Compound	Symmetry	Theory	Result
MgAu$_6$Al$_5$	Cmmm	r²SCAN	E$_f$ -0.3 eV per atom
In4Ga5	I4/mmm	r²SCAN	ω$_p$ 9.05 eV; √⟨v_F²⟩ 13.5 ×10⁵ m/s; ρλ 8.44 ×10⁻¹⁶ Ω m²; smallest intraband plasma frequency 8.83 eV; Drude plasma energy (maximum over directions) 9.46 eV; ρ$_{0λ}$ along the best axis 7.76 ×10⁻¹⁶ Ω m²